Calculated properties

crystal	space group	theory	states at the Fermi level [per eV per atom]
Y<sub>8</sub>GaP<sub>3</sub>Se<sub>4</sub>	R-3m	r²SCAN	0.27
Sc<sub>6</sub>CoAg<sub>2</sub>	Amm2	r²SCAN	0.96
Y<sub>5</sub>Al<sub>2</sub>Se<sub>2</sub>	Cmce	r²SCAN	0.61
full-Heusler LiIrGa<sub>2</sub>	-	r²SCAN	0.36